Relaxed structures from a DFT study of the etch step (*NH)SiF2(CH3) + H2O(g) → *NH2 + SiF2(CH3)(OH)(g) (H2O breaking the last Si-N back bond) on α-cristobalite SiO2(101) with 4.9 single silanols per nm²

They can include metastable forms, forms that only their symmetry keeps from distorting, and reference structures, such as a clean host or a free molecule. Many lattices were held, and may come from another functional. Learned potentials proposed many of the starting structures, and made any amorphous part.

A slab (1 C, 2 F, 19 H, 1 N, 63 O and 33 Si atoms), relaxed in r2SCAN+rVV10 with the first 40 atoms held:
119
Lattice="12.8567 0 0 -2.0524 12.6918 0 0 0 25" pbc="T T F"
H 7.08 2.814 6
H 3.353 5.987 6
H -0.375 9.16 6
H 8.755 12.333 6
H 1.73 0.184 6.474
H 10.859 3.357 6.474
H 7.132 6.53 6.474
H 3.405 9.703 6.474
O 5.86 1.102 7.332
O 2.133 4.275 7.332
O 11.262 7.448 7.332
O 7.535 10.621 7.332
Si 6.589 2.542 7.355
Si 2.862 5.715 7.355
Si -0.866 8.888 7.355
Si 8.264 12.061 7.355
Si 2.254 0.295 7.843
O 9.267 0.518 7.774
Si 11.383 3.467 7.843
O 5.539 3.691 7.774
Si 7.656 6.64 7.843
O 1.812 6.864 7.774
Si 3.929 9.813 7.843
O 10.941 10.037 7.774
O 0 2.816 7.898
O 9.129 5.989 7.898
O 5.402 9.162 7.898
O 1.675 12.335 7.898
Si 5.232 0.017 8.345
O 2.383 1.84 8.29
Si 1.505 3.19 8.345
O 11.512 5.013 8.29
Si 10.634 6.363 8.345
O 7.785 8.186 8.29
Si 6.907 9.536 8.345
O 4.058 11.358 8.29
O 7.806 2.577 8.414
O 4.078 5.75 8.414
O 0.351 8.923 8.414
O 9.481 12.096 8.414
Si 9.11 1.722 8.848
O 10.41 2.679 8.865
Si 5.379 4.892 8.854
O 6.681 5.848 8.865
Si 1.649 8.065 8.854
O 2.953 9.021 8.867
Si 10.776 11.237 8.85
O -0.772 12.187 8.868
O 5.258 0.616 9.846
O 1.54 3.836 9.821
O 10.665 7.017 9.817
O 6.91 10.173 9.826
O 8.94 1.155 10.349
O 10.533 10.666 10.341
O 5.196 4.31 10.351
O 1.444 7.498 10.355
O 0.137 2.121 11.221
O 9.185 5.36 11.205
Si 4.613 0.385 11.305
Si 0.879 3.561 11.261
Si 9.983 6.769 11.252
O 5.447 8.539 11.277
Si 6.25 9.948 11.279
O 1.742 11.676 11.315
O 3.61 1.613 11.621
O -0.171 4.741 11.601
O 8.972 7.974 11.595
O 5.252 11.176 11.61
Si 9.436 1.396 11.871
Si 5.677 4.535 11.884
Si 1.919 7.67 11.895
Si 11.037 10.837 11.868
O -0.354 10.174 12.021
O 10.898 0.771 12.131
O 7.15 3.923 12.136
O 3.394 7.065 12.113
O 9.558 2.965 12.237
O 5.789 6.104 12.243
O 2.012 9.228 12.329
O -1.654 12.394 12.274
O 5.759 0.385 12.446
Si 12.455 1.102 12.371
O 2.04 3.601 12.388
Si 8.694 4.323 12.356
O 11.145 6.754 12.38
Si 4.932 7.468 12.388
O 7.424 9.955 12.386
Si 1.162 10.6 12.371
Si -0.404 5.873 12.738
O 8.365 0.657 12.826
Si 3.366 2.748 12.751
O 4.631 3.751 12.841
O 0.875 6.859 12.833
Si 8.728 9.081 12.761
O 10.011 10.066 12.849
Si 5.087 12.288 12.787
O -0.156 1.806 13.823
O 8.924 5.017 13.816
O 1.304 11.321 13.831
O 5.081 8.101 13.874
H 0.757 1.775 14.148
H 9.837 4.995 14.142
O 3.014 2.038 14.176
O -0.77 5.153 14.154
H 5.978 8.219 14.216
O 8.386 8.33 14.162
H -0.415 4.268 14.302
H 8.665 7.41 14.251
N 5.077 11.585 14.329
H 3.46 1.205 14.364
H 4.487 10.771 14.46
H 1.05 10.808 14.602
F 7.709 11.501 15.021
H 8.461 1.579 15.482
Si 6.245 11.838 15.548
C 8.316 0.833 16.267
F 5.929 10.751 16.667
H 7.372 1.052 16.77
H 9.126 0.939 16.993

A slab (1 C, 2 F, 19 H, 1 N, 63 O and 33 Si atoms), relaxed in r2SCAN+rVV10 with the first 40 atoms held:
119
Lattice="12.8567 0 0 -2.0524 12.6918 0 0 0 25" pbc="T T F"
H 7.08 2.814 6
H 3.353 5.987 6
H -0.375 9.16 6
H 8.755 12.333 6
H 1.73 0.184 6.474
H 10.859 3.357 6.474
H 7.132 6.53 6.474
H 3.405 9.703 6.474
O 5.86 1.102 7.332
O 2.133 4.275 7.332
O 11.262 7.448 7.332
O 7.535 10.621 7.332
Si 6.589 2.542 7.355
Si 2.862 5.715 7.355
Si -0.866 8.888 7.355
Si 8.264 12.061 7.355
Si 2.254 0.295 7.843
O 9.267 0.518 7.774
Si 11.383 3.467 7.843
O 5.539 3.691 7.774
Si 7.656 6.64 7.843
O 1.812 6.864 7.774
Si 3.929 9.813 7.843
O 10.941 10.037 7.774
O 0 2.816 7.898
O 9.129 5.989 7.898
O 5.402 9.162 7.898
O 1.675 12.335 7.898
Si 5.232 0.017 8.345
O 2.383 1.84 8.29
Si 1.505 3.19 8.345
O 11.512 5.013 8.29
Si 10.634 6.363 8.345
O 7.785 8.186 8.29
Si 6.907 9.536 8.345
O 4.058 11.358 8.29
O 7.806 2.577 8.414
O 4.078 5.75 8.414
O 0.351 8.923 8.414
O 9.481 12.096 8.414
Si 9.109 1.722 8.849
O 10.41 2.679 8.864
Si 5.379 4.892 8.852
O 6.68 5.848 8.865
Si 1.65 8.065 8.855
O 2.953 9.021 8.867
Si 10.775 11.238 8.851
O -0.772 12.187 8.868
O 5.258 0.611 9.849
O 1.538 3.833 9.823
O 10.666 7.019 9.817
O 6.913 10.175 9.824
O 5.189 4.303 10.345
O 10.53 10.668 10.343
O 8.94 1.161 10.352
O 1.452 7.499 10.358
O 0.136 2.119 11.228
O 9.183 5.357 11.194
Si 4.611 0.385 11.308
Si 0.878 3.559 11.264
Si 9.982 6.765 11.25
O 5.426 8.55 11.263
Si 6.24 9.953 11.27
O 1.73 11.681 11.315
O 3.617 1.62 11.623
O -0.169 4.741 11.601
O 8.967 7.967 11.595
O 5.252 11.189 11.595
Si 9.431 1.403 11.877
Si 5.675 4.535 11.874
Si 1.914 7.676 11.9
Si 11.028 10.838 11.872
O -0.364 10.174 12.03
O 10.892 0.774 12.132
O 7.147 3.924 12.123
O 3.39 7.075 12.138
O 9.557 2.972 12.242
O 5.787 6.109 12.213
O 2.005 9.236 12.331
O -1.666 12.392 12.284
Si 12.447 1.104 12.379
O 2.04 3.601 12.39
Si 8.689 4.327 12.351
O 11.141 6.749 12.38
Si 4.934 7.471 12.377
O 7.411 9.944 12.381
Si 1.152 10.606 12.373
O 5.749 0.372 12.458
Si -0.406 5.871 12.74
O 8.356 0.665 12.824
Si 3.37 2.754 12.754
O 4.63 3.762 12.839
O 0.868 6.866 12.834
Si 8.717 9.077 12.754
O 9.999 10.061 12.849
Si 5.089 12.29 12.786
O -0.166 1.81 13.83
O 8.907 5.044 13.802
O 1.295 11.328 13.833
O 5.139 8.095 13.865
H 6.06 8.192 14.147
H 0.744 1.776 14.159
O 3.02 2.046 14.181
H 9.803 4.978 14.163
O -0.762 5.152 14.158
H 8.648 7.405 14.239
O 8.362 8.325 14.156
H -0.425 4.257 14.295
N 5.098 11.55 14.315
H 3.495 1.234 14.39
H 4.482 10.751 14.425
H 1.007 10.826 14.6
F 7.76 11.558 14.867
Si 6.308 11.689 15.507
F 8.344 0.465 16.115
H 6.153 9.427 16.442
C 6.107 10.444 16.839
H 5.153 10.564 17.358
H 6.907 10.55 17.576

A slab (1 C, 2 F, 19 H, 1 N, 63 O and 33 Si atoms), relaxed in r2SCAN+rVV10 with the first 40 atoms held:
119
Lattice="12.8567 0 0 -2.0524 12.6918 0 0 0 25" pbc="T T F"
H 7.08 2.814 6
H 3.353 5.987 6
H -0.375 9.16 6
H 8.755 12.333 6
H 1.73 0.184 6.474
H 10.859 3.357 6.474
H 7.132 6.53 6.474
H 3.405 9.703 6.474
O 5.86 1.102 7.332
O 2.133 4.275 7.332
O 11.262 7.448 7.332
O 7.535 10.621 7.332
Si 6.589 2.542 7.355
Si 2.862 5.715 7.355
Si -0.866 8.888 7.355
Si 8.264 12.061 7.355
Si 2.254 0.295 7.843
O 9.267 0.518 7.774
Si 11.383 3.467 7.843
O 5.539 3.691 7.774
Si 7.656 6.64 7.843
O 1.812 6.864 7.774
Si 3.929 9.813 7.843
O 10.941 10.037 7.774
O 0 2.816 7.898
O 9.129 5.989 7.898
O 5.402 9.162 7.898
O 1.675 12.335 7.898
Si 5.232 0.017 8.345
O 2.383 1.84 8.29
Si 1.505 3.19 8.345
O 11.512 5.013 8.29
Si 10.634 6.363 8.345
O 7.785 8.186 8.29
Si 6.907 9.536 8.345
O 4.058 11.358 8.29
O 7.806 2.577 8.414
O 4.078 5.75 8.414
O 0.351 8.923 8.414
O 9.481 12.096 8.414
Si 9.109 1.722 8.849
Si 10.778 11.238 8.849
O 10.41 2.678 8.865
Si 5.379 4.893 8.855
O 6.681 5.848 8.865
Si 1.646 8.064 8.851
O 2.952 9.017 8.869
O -0.771 12.189 8.867
O 5.262 0.616 9.846
O 1.545 3.838 9.82
O 10.67 7.019 9.816
O 6.917 10.145 9.84
O 1.401 7.49 10.341
O 10.549 10.673 10.343
O 8.94 1.16 10.353
O 5.195 4.322 10.357
O 0.142 2.12 11.213
O 9.183 5.362 11.194
Si 9.987 6.768 11.249
Si 4.621 0.38 11.305
Si 0.883 3.56 11.257
O 5.435 8.546 11.327
Si 6.263 9.938 11.301
O 1.764 11.662 11.316
O 3.61 1.6 11.624
O -0.171 4.734 11.597
O 8.98 7.977 11.59
O 5.299 11.198 11.615
Si 9.438 1.403 11.875
Si 5.674 4.544 11.892
Si 1.904 7.646 11.871
Si 11.047 10.849 11.871
O 3.375 7.012 12.021
O -0.345 10.185 12.042
O 10.902 0.777 12.126
O 7.149 3.933 12.135
O 9.558 2.973 12.236
O 5.776 6.108 12.273
O 2.018 9.203 12.305
O -1.646 12.406 12.281
O 5.763 0.381 12.45
Si 12.456 1.111 12.369
O 2.042 3.594 12.386
Si 8.693 4.331 12.351
O 11.145 6.745 12.379
Si 4.882 7.454 12.398
O 7.426 9.92 12.424
Si 1.183 10.582 12.366
Si 3.368 2.741 12.749
Si -0.406 5.862 12.738
O 8.375 0.665 12.837
O 4.634 3.741 12.841
O 0.872 6.849 12.833
Si 8.756 9.067 12.774
O 10.013 10.087 12.844
Si 5.1 12.302 12.794
O -0.162 1.824 13.819
O 8.923 5.039 13.805
O 1.359 11.284 13.837
O 4.863 8.047 13.898
H 0.752 1.804 14.141
H 9.834 5.012 14.136
O 3.012 2.029 14.175
O -0.767 5.133 14.152
H 8.65 7.361 14.215
O 8.524 8.318 14.19
H -0.447 4.229 14.269
N 4.993 11.59 14.334
H 3.455 1.193 14.357
H 5.659 8.35 14.351
H 4.121 11.09 14.488
H 0.992 10.802 14.584
F 7.613 11.617 14.882
Si 6.192 11.295 15.505
F 6.173 9.729 15.832
H 8.137 0.59 16.911
C 6.004 12.205 17.085
H 5.029 12.011 17.538
H 6.776 11.914 17.801

A slab (1 C, 2 F, 19 H, 1 N, 63 O and 33 Si atoms), relaxed in r2SCAN+rVV10 with the first 40 atoms held:
119
Lattice="12.8567 0 0 -2.0524 12.6918 0 0 0 25" pbc="T T F"
H 7.08 2.814 6
H 3.353 5.987 6
H -0.375 9.16 6
H 8.755 12.333 6
H 1.73 0.184 6.474
H 10.859 3.357 6.474
H 7.132 6.53 6.474
H 3.405 9.703 6.474
O 5.86 1.102 7.332
O 2.133 4.275 7.332
O 11.262 7.448 7.332
O 7.535 10.621 7.332
Si 6.589 2.542 7.355
Si 2.862 5.715 7.355
Si -0.866 8.888 7.355
Si 8.264 12.061 7.355
Si 2.254 0.295 7.843
O 9.267 0.518 7.774
Si 11.383 3.467 7.843
O 5.539 3.691 7.774
Si 7.656 6.64 7.843
O 1.812 6.864 7.774
Si 3.929 9.813 7.843
O 10.941 10.037 7.774
O 0 2.816 7.898
O 9.129 5.989 7.898
O 5.402 9.162 7.898
O 1.675 12.335 7.898
Si 5.232 0.017 8.345
O 2.383 1.84 8.29
Si 1.505 3.19 8.345
O 11.512 5.013 8.29
Si 10.634 6.363 8.345
O 7.785 8.186 8.29
Si 6.907 9.536 8.345
O 4.058 11.358 8.29
O 7.806 2.577 8.414
O 4.078 5.75 8.414
O 0.351 8.923 8.414
O 9.481 12.096 8.414
Si 10.775 11.237 8.85
Si 9.108 1.72 8.854
O 10.409 2.677 8.865
Si 5.38 4.893 8.851
O 6.681 5.85 8.865
Si 1.652 8.066 8.855
O 2.954 9.022 8.867
O -0.773 12.188 8.868
O 5.232 0.636 9.836
O 1.535 3.826 9.827
O 10.671 7.012 9.819
O 6.93 10.181 9.823
O 5.196 4.317 10.35
O 10.525 10.659 10.336
O 8.931 1.153 10.357
O 1.467 7.501 10.36
O 0.11 2.132 11.239
O 9.212 5.331 11.207
O 5.452 8.537 11.234
Si 4.592 0.422 11.301
Si 0.87 3.564 11.268
Si 9.992 6.75 11.252
Si 6.261 9.941 11.265
O 1.733 11.708 11.321
O 3.594 1.648 11.634
O -0.168 4.761 11.595
O 8.962 7.946 11.586
O 5.264 11.159 11.615
Si 9.413 1.368 11.891
Si 5.678 4.547 11.88
Si 1.929 7.696 11.902
Si 11.045 10.832 11.858
O -0.343 10.185 11.993
O 10.883 0.753 12.143
O 7.148 3.934 12.137
O 3.408 7.099 12.15
O 5.8 6.118 12.235
O 9.532 2.935 12.272
O 2.025 9.254 12.322
O -1.669 12.389 12.263
O 5.782 0.459 12.396
Si 12.44 1.095 12.378
O 2.019 3.606 12.405
Si 8.696 4.311 12.364
O 11.147 6.762 12.385
Si 4.955 7.486 12.371
O 7.424 9.937 12.391
Si 1.165 10.623 12.383
Si -0.393 5.888 12.738
Si 8.736 9.06 12.742
O 8.357 0.6 12.842
Si 3.361 2.777 12.776
O 4.625 3.786 12.84
O 0.882 6.88 12.832
O 10.015 10.047 12.835
Si 5.041 12.277 12.769
O -0.171 1.774 13.841
O 8.929 5.027 13.815
O 5.201 8.158 13.838
O 1.26 11.323 13.841
H 9.838 4.983 14.148
H 0.736 1.717 14.178
O 3.028 2.11 14.217
O -0.753 5.167 14.156
H 6.118 8.124 14.152
O 8.383 8.319 14.151
H 5.039 10.478 14.219
N 4.787 11.466 14.249
H -0.371 4.296 14.316
H 8.707 7.415 14.26
H 3.675 1.503 14.599
H 1.512 10.802 14.61
F 5.332 0.641 15.386
Si 4.055 11.966 15.688
F 2.922 10.91 16.098
H 7.951 0.282 16.918
C 5.151 12.206 17.134
H 5.684 11.281 17.368
H 4.587 12.509 18.019

A slab (1 C, 2 F, 21 H, 1 N, 64 O and 33 Si atoms), relaxed in r2SCAN+rVV10 with the first 40 atoms held:
122
Lattice="12.8567 0 0 -2.0524 12.6918 0 0 0 25" pbc="T T F"
H 7.08 2.814 6
H 3.353 5.987 6
H -0.375 9.16 6
H 8.755 12.333 6
H 1.73 0.184 6.474
H 10.859 3.357 6.474
H 7.132 6.53 6.474
H 3.405 9.703 6.474
O 5.86 1.102 7.332
O 2.133 4.275 7.332
O 11.262 7.448 7.332
O 7.535 10.621 7.332
Si 6.589 2.542 7.355
Si 2.862 5.715 7.355
Si -0.866 8.888 7.355
Si 8.264 12.061 7.355
Si 2.254 0.295 7.843
O 9.267 0.518 7.774
Si 11.383 3.467 7.843
O 5.539 3.691 7.774
Si 7.656 6.64 7.843
O 1.812 6.864 7.774
Si 3.929 9.813 7.843
O 10.941 10.037 7.774
O 0 2.816 7.898
O 9.129 5.989 7.898
O 5.402 9.162 7.898
O 1.675 12.335 7.898
Si 5.232 0.017 8.345
O 2.383 1.84 8.29
Si 1.505 3.19 8.345
O 11.512 5.013 8.29
Si 10.634 6.363 8.345
O 7.785 8.186 8.29
Si 6.907 9.536 8.345
O 4.058 11.358 8.29
O 7.806 2.577 8.414
O 4.078 5.75 8.414
O 0.351 8.923 8.414
O 9.481 12.096 8.414
Si 9.11 1.722 8.845
O 10.409 2.68 8.866
Si 5.379 4.892 8.854
O 6.681 5.848 8.865
Si 1.651 8.064 8.858
O 2.953 9.023 8.865
Si 10.776 11.236 8.85
O -0.773 12.188 8.869
O 5.23 0.641 9.834
O 1.536 3.83 9.825
O 10.671 7.009 9.821
O 6.908 10.187 9.822
O 8.948 1.139 10.344
O 10.528 10.659 10.337
O 5.203 4.308 10.351
O 1.47 7.49 10.358
O 0.122 2.139 11.245
O 9.215 5.341 11.223
O 5.486 8.505 11.245
Si 4.614 0.419 11.308
Si 0.881 3.572 11.271
Si 10.003 6.757 11.261
Si 6.264 9.923 11.275
O 1.81 11.682 11.365
O -0.16 4.76 11.608
O 8.987 7.963 11.597
O 3.591 1.619 11.661
O 5.244 11.117 11.66
Si 9.447 1.364 11.865
Si 5.693 4.525 11.882
Si 1.949 7.684 11.898
Si 11.068 10.833 11.853
O -0.323 10.183 11.975
O 10.91 0.742 12.149
O 7.164 3.906 12.13
O 3.425 7.074 12.131
O 9.555 2.928 12.243
O 5.815 6.09 12.249
O -1.636 12.392 12.249
O 2.052 9.242 12.302
O 5.827 0.501 12.383
Si 12.471 1.092 12.38
O 2.039 3.609 12.399
Si 8.709 4.299 12.364
O 11.161 6.765 12.39
Si 4.969 7.461 12.384
O 7.447 9.951 12.377
Si 1.179 10.598 12.403
Si -0.379 5.894 12.747
O 8.415 0.562 12.817
Si 3.366 2.767 12.786
O 4.65 3.75 12.845
O 0.903 6.873 12.834
Si 8.753 9.079 12.752
O 10.031 10.074 12.844
Si 5.06 12.279 12.769
O 8.936 4.975 13.83
O -0.151 1.75 13.851
O 5.185 8.125 13.851
O 1.115 11.197 13.902
H 0.755 1.703 14.194
O 3.006 2.128 14.234
H 9.845 4.94 14.165
O -0.749 5.182 14.167
H 6.092 8.133 14.189
O 8.408 8.348 14.165
H 7.852 12.163 14.168
H 8.76 7.461 14.304
N 4.752 11.632 14.312
H -0.321 4.343 14.37
H 1.917 11.467 14.36
H 5.134 10.71 14.504
H 3.623 1.529 14.672
H 7.14 2.123 14.951
O 7.861 11.735 15.033
H 8.78 11.483 15.171
F 4.856 0.256 15.553
Si 4.383 12.59 15.667
C 7.333 1.483 15.819
H 8.408 1.294 15.87
H 7.023 2.027 16.715
F 4.496 11.691 16.962

A slab (1 C, 2 F, 21 H, 1 N, 64 O and 33 Si atoms), relaxed in r2SCAN+rVV10 with the first 40 atoms held:
122
Lattice="12.8567 0 0 -2.0524 12.6918 0 0 0 25" pbc="T T F"
H 7.08 2.814 6
H 3.353 5.987 6
H -0.375 9.16 6
H 8.755 12.333 6
H 1.73 0.184 6.474
H 10.859 3.357 6.474
H 7.132 6.53 6.474
H 3.405 9.703 6.474
O 5.86 1.102 7.332
O 2.133 4.275 7.332
O 11.262 7.448 7.332
O 7.535 10.621 7.332
Si 6.589 2.542 7.355
Si 2.862 5.715 7.355
Si -0.866 8.888 7.355
Si 8.264 12.061 7.355
Si 2.254 0.295 7.843
O 9.267 0.518 7.774
Si 11.383 3.467 7.843
O 5.539 3.691 7.774
Si 7.656 6.64 7.843
O 1.812 6.864 7.774
Si 3.929 9.813 7.843
O 10.941 10.037 7.774
O 0 2.816 7.898
O 9.129 5.989 7.898
O 5.402 9.162 7.898
O 1.675 12.335 7.898
Si 5.232 0.017 8.345
O 2.383 1.84 8.29
Si 1.505 3.19 8.345
O 11.512 5.013 8.29
Si 10.634 6.363 8.345
O 7.785 8.186 8.29
Si 6.907 9.536 8.345
O 4.058 11.358 8.29
O 7.806 2.577 8.414
O 4.078 5.75 8.414
O 0.351 8.923 8.414
O 9.481 12.096 8.414
Si 9.106 1.719 8.854
O 10.407 2.677 8.866
Si 5.379 4.892 8.851
O 6.681 5.849 8.865
Si 1.651 8.064 8.853
O 2.953 9.02 8.865
Si 10.782 11.238 8.856
O -0.774 12.196 8.865
O 5.23 0.665 9.824
O 1.519 3.845 9.816
O 10.653 7.007 9.822
O 6.914 10.185 9.821
O 5.197 4.311 10.349
O 1.461 7.474 10.346
O 8.919 1.146 10.354
O 10.601 10.667 10.358
O 0.051 2.187 11.227
Si 0.831 3.607 11.249
O 9.166 5.375 11.243
O 5.439 8.545 11.245
Si 4.578 0.443 11.283
Si 9.966 6.785 11.259
Si 6.232 9.959 11.262
O 1.742 11.717 11.284
O 3.564 1.658 11.624
O -0.193 4.816 11.569
O 8.959 8.004 11.579
O 5.216 11.169 11.593
Si 9.382 1.374 11.891
Si 5.657 4.55 11.883
Si 1.922 7.701 11.884
Si 11.066 10.89 11.897
O 10.853 0.771 12.159
O 9.502 2.946 12.246
O 7.122 3.937 12.172
O 5.783 6.119 12.231
O 3.393 7.09 12.152
O 2.042 9.269 12.231
O -0.324 10.285 12.17
O -1.684 12.46 12.259
O 5.761 0.49 12.387
Si 12.404 1.15 12.378
O 1.99 3.646 12.374
Si 8.673 4.323 12.381
O 11.12 6.799 12.395
Si 4.937 7.488 12.374
O 7.399 9.98 12.383
Si 1.23 10.655 12.409
Si -0.414 5.927 12.73
Si 8.723 9.121 12.732
O 8.321 0.611 12.846
Si 3.312 2.795 12.753
O 4.591 3.79 12.837
O 0.861 6.918 12.827
O 9.996 10.112 12.835
Si 5.008 12.276 12.764
O -0.207 1.849 13.832
O 5.174 8.144 13.847
O 8.926 4.989 13.85
O 1.475 11.277 13.885
H 9.851 4.982 14.142
O -0.774 5.186 14.138
H 6.096 8.16 14.148
O 8.361 8.387 14.144
H 0.702 1.803 14.165
O 2.925 2.154 14.191
H 4.888 10.457 14.23
H 2.405 11.34 14.168
N 4.676 11.45 14.215
H -0.393 4.313 14.292
H 8.773 7.535 14.323
H 6.903 2.307 14.488
H 3.487 1.497 14.622
H 4.919 11.869 15.106
H 5.808 3.513 15.159
C 6.581 2.785 15.418
H 7.437 3.322 15.831
F 4.646 0.831 15.967
Si 5.934 1.555 16.59
O 7.039 0.409 16.915
H 4.892 12.571 17.71
F 5.419 2.187 17.948

A slab (1 C, 2 F, 21 H, 1 N, 64 O and 33 Si atoms), relaxed in r2SCAN+rVV10 with the first 40 atoms held:
122
Lattice="12.8567 0 0 -2.0524 12.6918 0 0 0 25" pbc="T T F"
H 7.08 2.814 6
H 3.353 5.987 6
H -0.375 9.16 6
H 8.755 12.333 6
H 1.73 0.184 6.474
H 10.859 3.357 6.474
H 7.132 6.53 6.474
H 3.405 9.703 6.474
O 5.86 1.102 7.332
O 2.133 4.275 7.332
O 11.262 7.448 7.332
O 7.535 10.621 7.332
Si 6.589 2.542 7.355
Si 2.862 5.715 7.355
Si -0.866 8.888 7.355
Si 8.264 12.061 7.355
Si 2.254 0.295 7.843
O 9.267 0.518 7.774
Si 11.383 3.467 7.843
O 5.539 3.691 7.774
Si 7.656 6.64 7.843
O 1.812 6.864 7.774
Si 3.929 9.813 7.843
O 10.941 10.037 7.774
O 0 2.816 7.898
O 9.129 5.989 7.898
O 5.402 9.162 7.898
O 1.675 12.335 7.898
Si 5.232 0.017 8.345
O 2.383 1.84 8.29
Si 1.505 3.19 8.345
O 11.512 5.013 8.29
Si 10.634 6.363 8.345
O 7.785 8.186 8.29
Si 6.907 9.536 8.345
O 4.058 11.358 8.29
O 7.806 2.577 8.414
O 4.078 5.75 8.414
O 0.351 8.923 8.414
O 9.481 12.096 8.414
Si 10.778 11.24 8.847
Si 9.106 1.72 8.854
O 10.41 2.674 8.865
Si 5.378 4.895 8.862
O 6.684 5.845 8.865
Si 1.645 8.067 8.855
O 2.956 9.013 8.868
O -0.772 12.19 8.868
O 5.274 0.637 9.831
O 1.545 3.824 9.827
O 10.677 7.003 9.821
O 6.955 10.133 9.843
O 10.542 10.671 10.338
O 8.917 1.157 10.358
O 5.187 4.364 10.381
O 1.378 7.532 10.355
O 0.109 2.116 11.211
O 9.227 5.3 11.203
O 1.8 11.621 11.243
Si 4.629 0.353 11.278
Si 0.884 3.539 11.265
Si 10.008 6.72 11.253
O 5.506 8.449 11.264
Si 6.295 9.86 11.289
O 3.587 1.544 11.606
O -0.15 4.729 11.613
O 8.98 7.914 11.6
O 5.288 11.086 11.599
Si 9.399 1.352 11.893
Si 5.644 4.537 11.931
Si 1.901 7.671 11.882
Si 11.066 10.85 11.856
O 3.373 7.033 11.965
O -0.32 10.21 11.998
O 10.877 0.746 12.122
O 7.133 3.952 12.15
O 9.498 2.912 12.306
O -1.659 12.405 12.277
O 5.797 0.378 12.395
Si 12.428 1.101 12.362
O 2.04 3.536 12.398
Si 8.685 4.305 12.372
O 5.715 6.079 12.413
O 11.163 6.73 12.385
Si 4.87 7.463 12.399
O 2.021 9.215 12.369
O 7.446 9.863 12.434
Si 1.201 10.607 12.361
O 8.361 0.551 12.84
Si 3.36 2.666 12.753
O 4.622 3.672 12.846
Si -0.384 5.856 12.754
O 0.888 6.848 12.844
Si 8.797 9.033 12.755
O 10.038 10.062 12.823
Si 5.07 12.197 12.756
O -0.208 1.811 13.817
O 8.926 5.047 13.81
O 4.828 8.248 13.8
O 1.292 11.41 13.778
H 9.833 5.002 14.149
H 4.829 10.332 14.077
H 3.237 0.959 14.182
H 0.692 1.764 14.17
O 3.049 1.91 14.165
O -0.754 5.13 14.165
H 8.725 7.317 14.183
O 8.645 8.283 14.199
N 4.854 11.347 14.215
H -0.424 4.233 14.297
H 1.732 11.028 14.547
H 5.465 8.209 14.567
H 5.889 1.517 15.263
H 7.31 8.58 15.426
H 7.598 1.369 15.695
O 6.433 8.475 15.838
Si 4.426 11.893 15.75
C 6.592 1.016 15.936
F 2.941 11.391 16.104
H 6.247 9.297 16.308
F 5.311 11.116 16.835
H 6.354 1.323 16.957

A slab (1 C, 2 F, 21 H, 1 N, 64 O and 33 Si atoms), relaxed in r2SCAN+rVV10 with the first 40 atoms held:
122
Lattice="12.8567 0 0 -2.0524 12.6918 0 0 0 25" pbc="T T F"
H 7.08 2.814 6
H 3.353 5.987 6
H -0.375 9.16 6
H 8.755 12.333 6
H 1.73 0.184 6.474
H 10.859 3.357 6.474
H 7.132 6.53 6.474
H 3.405 9.703 6.474
O 5.86 1.102 7.332
O 2.133 4.275 7.332
O 11.262 7.448 7.332
O 7.535 10.621 7.332
Si 6.589 2.542 7.355
Si 2.862 5.715 7.355
Si -0.866 8.888 7.355
Si 8.264 12.061 7.355
Si 2.254 0.295 7.843
O 9.267 0.518 7.774
Si 11.383 3.467 7.843
O 5.539 3.691 7.774
Si 7.656 6.64 7.843
O 1.812 6.864 7.774
Si 3.929 9.813 7.843
O 10.941 10.037 7.774
O 0 2.816 7.898
O 9.129 5.989 7.898
O 5.402 9.162 7.898
O 1.675 12.335 7.898
Si 5.232 0.017 8.345
O 2.383 1.84 8.29
Si 1.505 3.19 8.345
O 11.512 5.013 8.29
Si 10.634 6.363 8.345
O 7.785 8.186 8.29
Si 6.907 9.536 8.345
O 4.058 11.358 8.29
O 7.806 2.577 8.414
O 4.078 5.75 8.414
O 0.351 8.923 8.414
O 9.481 12.096 8.414
Si 10.778 11.24 8.845
Si 9.106 1.719 8.857
O 10.41 2.673 8.865
Si 5.379 4.895 8.858
O 6.683 5.847 8.864
Si 1.645 8.065 8.852
O 2.954 9.015 8.869
O -0.771 12.19 8.868
O 5.255 0.645 9.827
O 1.549 3.818 9.831
O 10.691 7.009 9.816
O 6.938 10.138 9.847
O 1.383 7.5 10.341
O 10.541 10.676 10.337
O 8.922 1.156 10.364
O 5.198 4.351 10.372
O 0.138 2.092 11.216
O 9.266 5.287 11.191
Si 10.033 6.712 11.249
Si 4.645 0.381 11.293
Si 0.896 3.523 11.272
O 5.52 8.465 11.305
Si 6.312 9.871 11.311
O 1.831 11.642 11.307
O 3.604 1.564 11.646
O -0.145 4.704 11.627
O 8.994 7.898 11.592
O 5.307 11.087 11.668
Si 11.096 10.831 11.845
Si 9.43 1.347 11.894
Si 5.686 4.542 11.908
O 3.397 6.99 11.933
Si 1.927 7.637 11.86
O -0.289 10.188 11.951
O 10.905 0.722 12.098
O 7.17 3.939 12.116
O 9.541 2.906 12.304
O 2.06 9.187 12.313
O -1.621 12.382 12.294
O 5.845 0.433 12.37
Si 12.453 1.075 12.362
O 2.045 3.523 12.412
Si 8.719 4.295 12.36
O 5.769 6.086 12.371
O 11.19 6.73 12.377
Si 4.878 7.443 12.403
O 7.487 9.865 12.435
Si 1.227 10.565 12.364
Si 8.832 9.018 12.747
Si 3.394 2.709 12.777
O 4.663 3.702 12.842
Si -0.365 5.848 12.755
O 0.918 6.826 12.834
O 10.079 10.039 12.818
Si 5.09 12.24 12.784
O 8.408 0.553 12.864
O -0.205 1.782 13.82
O 8.938 5.048 13.794
O 4.756 8.134 13.844
O 1.358 11.145 13.879
H 1.035 12.038 14.045
H 4.455 10.513 14.121
H 0.679 1.721 14.206
O 3.087 2.011 14.217
H 9.836 4.993 14.158
O -0.743 5.143 14.175
H 8.708 7.305 14.182
O 8.69 8.274 14.193
H -0.396 4.257 14.332
N 4.802 11.462 14.283
H 5.481 8.44 14.451
H 3.839 1.703 14.741
H 6.409 10.162 15.137
H 7.354 8.948 15.25
F 5.16 0.555 15.449
O 6.466 9.264 15.496
Si 4.199 12.097 15.747
H 2.61 10.363 16.347
F 7.413 0.219 16.456
C 3.479 10.818 16.832
H 4.213 10.032 17.032
H 3.161 11.245 17.786
